DFT results

With DD-RSH-CAM, we obtain for B_Mo in 2H-molybdenum diselenide in P63/mmc (remark: a lower state may be missing; this method missed its lab check) a (0/-1) thermodynamic transition level above the valence band edge of 0.52 eV and a (0/-1) thermodynamic transition level below the conduction band edge of 0.87 eV.

With DFT-HSE06, we obtain for Zr_ad on free-standing ML 2H-WS2 (remark: such values missed their lab check) a (+2/+1) thermodynamic transition level above the valence band edge of 0.40 eV, a (+2/+1) thermodynamic transition level below the conduction band edge of 1.96 eV and a defect level ε(+2/+1) with respect to the vacuum level of -5.71 eV.